We ran DD-PBE0 on HSE06 geometries on C on O's site next to N on O's site in α-Al2O3 [R-3c] (charge +2, spin 1/2, about C1 symmetry, nucleus: Al with 5 O at 1.84 to 1.99 Å and 1 C at 2.15 Å, 2.15 Å from the atom with the most spin) and found that its ²⁷Al CQ is 4.97 MHz and its site spin magnetisation (Voronoi-cell integration) is 0.032 electrons. We ran PBEsol on HSE06 geometries on P on Al's site in wurtzite AlN [P63mc] (charge +1, spin 1/2, about Cs symmetry, nucleus: Al with 4 N at 1.87 to 1.95 Å, 3.13 Å from the atom with the most spin, mean of 2 alike) (remark: this charge is never the stable one) and found that its ²⁷Al CQ is 7.68 MHz and its site spin magnetisation (Voronoi-cell integration) is 0.014 electrons.